Simulation summary

compound, theory, remark, thermochemical threshold energy at 0 K [eV]
the gas-phase dissociative ionization e⁻ + MoOCl(OMe) → MoOCl⁺ + OCH3 + 2 e⁻, ωB97M-V//ωB97X-D3(BJ), not checked against measurements, 12.32